free-standing brookite TiO2(001) slab with 6 cation layers, indexed on a 9.2 × 5.4 × 5.1 Å cell, with 2 × (O added as a peroxide) on each face per 50 Å² cell | one-shot HSE06 on r²SCAN+rVV10 orbitals and geometries (remark: not checked against measurements; these methods wrongly put other TiO2 phases below rutile) | E_rel (refs. bulk P42/mnm rutile and free O2, 0 K) 347.6 meV per cation | bulk energy difference ΔE (parent crystal minus P42/mnm rutile) -42.7 meV per cation